r2SCAN+SOC gives Hf2NbVN4 in No. 2 (ordered P-1 structure with 80% unlike-atom pairs) (remark: doubtful: it includes the strain energy of another functional's geometry) an energy relative to the Cm order of -4.995 meV/atom.

r²SCAN gives InAl4AsPSb3 in No. 1 (ordered P1 structure with 60% unlike-atom pairs) an energy relative to the Cm order of 0.420 meV/atom.

r²SCAN predicts that FeCo3Pd in No. 2 (ordered P-1 structure with 62% unlike-atom pairs) (remark: doubtful: it includes the strain energy of another functional's geometry) has an energy relative to the Cm order of -22.67 meV/atom.

SCAN+rVV10 predicts that SrVSbO6 in No. 2 (ordered P-1 structure with 67% unlike-atom pairs) (remark: doubtful: it includes the strain energy of another functional's geometry) has an energy relative to the Cm order of -2.716 meV/atom.

HSE predicts that K2SrZn2Se3S in No. 2 has an energy relative to the Cm order of -10.04 meV/atom.

GGA-PBEsol gives Li2HgGeS3Se in No. 1 (ordered P1 structure with 50% unlike-atom pairs) an energy relative to the Cm order of 7.032 meV/atom.

HSE06+D3 predicts that Ga4SeS3 in C2/m (C2/m order with 50% unlike pairs) has an energy relative to the Cm order of -1.800 meV/atom.

GGA-PBEsol predicts that BeZnSe2 in No. 8 (remark: doubtful: it relaxed to a cell whose proportions differ from the given one's by over 8%) has an energy relative to the Cm order of 22.54 meV/atom.

vdW-DF2 gives Cu3AsS3Se in No. 40 (remark: doubtful: it includes the strain energy of another functional's geometry) an energy relative to the Cm order of 2.283 meV/atom.

GGA-PBEsol predicts that NaLi3O4 in No. 2 (ordered P-1 structure with 44% unlike-atom pairs) (remark: doubtful: the cells may differ in a second way, such as a distortion that only some of them made, so their differences needn't come from the stated change) has an energy relative to the Cm order of -20.71 meV/atom.

PET-OMat-S (machine-learned potential) predicts that Ba2Sr2SnS5 in No. 1 (ordered P1 structure with 56% unlike-atom pairs) (remark: doubtful: the cells may differ in a second way, such as a distortion that only some of them made, so their differences needn't come from the stated change) has an energy relative to the Cm order of -0.771 meV/atom.

BEEF-vdW predicts that Cu2CdSnSe3Te in No. 40 (remark: doubtful: it includes the strain energy of another functional's geometry) has an energy relative to the Cm order of 4.744 meV/atom.

optPBE-vdW predicts that SrLa2Al2Ge4 in P-1 (P-1 order) (remark: doubtful: it includes the strain energy of another functional's geometry) has an energy relative to the Cm order of -4.533 meV/atom.

HSE predicts that In4AlP3SbAs in Cc (P1 order with 100% unlike pairs) has an energy relative to the Cm order of 0.422 meV/atom.

r2SCAN+SOC predicts that Sc4AsTeSe3 in P-1 (P-1 order with 39% unlike pairs) (remark: doubtful: it includes the strain energy of another functional's geometry) has an energy relative to the Cm order of -10.48 meV/atom.

MACE-MPA-0 (machine-learned potential) predicts that Cd2Zn2Hg2S3Se3 in No. 1 (ordered P1 structure with 56% unlike-atom pairs) has an energy relative to the Cm order of 0.541 meV/atom.